Calculated properties

We ran r2SCANh on AgCu8B8C31N32 in Cm and found that its volume per atom is 16 A^3/atom. We ran r2SCAN+rVV10 on gunningite (ZnSO4·H2O) and found that its magnetic moment is 0.0 μ_B/atom. When a (130)-oriented AlTa3C surface in Cmcm, no. 63 is calculated with r2SCAN, the energy of fluorine adsorption with the regularized-restored SCAN (r²SCAN) functional is -1.948 eV. We ran r2SCAN+U on V3KO7 in C2/m, no. 12 and found that its theoretical minimum direct energy gap is 0.97 eV.